Calculated properties

At the PBE+D3(BJ) level, Janus SnSSe (space group P3m1) (+2.4% uniaxial strain along [11-20]) (remark: without LO-TO splitting) shows a maximum zone-center phonon frequency (no LO-TO splitting) of 300 cm-1.

At the PET-MAD-S 1.6 (machine-learned potential) level, Au5Ir5YNa (space group No. 35) (remark: without LO-TO splitting) shows a maximum zone-center phonon frequency (no LO-TO splitting) of 269 cm-1.

According to GFN1-xTB (tight binding), SnSi6C (space group No. 8) (remark: without LO-TO splitting) has a maximum zone-center phonon frequency (no LO-TO splitting) of 620 cm-1.

According to DFT (PBE), wurtzite MgTe (space group P63mc) (remark: without LO-TO splitting) has a maximum zone-center phonon frequency (no LO-TO splitting) of 255 cm-1.

According to PET-MAD-S 1.6 (machine-learned potential), ordered Mg0.125Cd0.875S0.75Se0.25 (space group No. 156) (remark: without LO-TO splitting) has a maximum zone-center phonon frequency (no LO-TO splitting) of 369 cm-1.

According to PET-OMAD-S (machine-learned potential), ZrTa (space group Cmmm) (remark: without LO-TO splitting) has a maximum zone-center phonon frequency (no LO-TO splitting) of 132 cm-1.

According to PET-OMat-S (machine-learned potential), beta-MoGe2 (+1% equibiaxial strain in (001)) (remark: without LO-TO splitting) has a maximum zone-center phonon frequency (no LO-TO splitting) of 242 cm-1.

At the MACE-MPA-0 (machine-learned potential) level, Mo2CrCN2 (space group No. 44) (remark: without LO-TO splitting) shows a maximum zone-center phonon frequency (no LO-TO splitting) of 533 cm-1.

At the SevenNet-0 (machine-learned potential) level, Sb2POBr (space group No. 129) (remark: without LO-TO splitting) shows a maximum zone-center phonon frequency (no LO-TO splitting) of 447 cm-1.

At the SevenNet-l3i5 (machine-learned potential) level, MgSrGe (space group No. 216) (remark: without LO-TO splitting) shows a maximum zone-center phonon frequency (no LO-TO splitting) of 178 cm-1.

According to PET-OMat-S (machine-learned potential), ordered Ta0.5Nb0.5C (space group No. 123) (+0.75% strain applied along the [110] axis) (remark: without LO-TO splitting) has a maximum zone-center phonon frequency (no LO-TO splitting) of 573 cm-1.

At the SevenNet-0+D3(BJ) (machine-learned potential) level, Zn5Hg2STe6 (space group No. 160) (remark: without LO-TO splitting) shows a maximum zone-center phonon frequency (no LO-TO splitting) of 271 cm-1.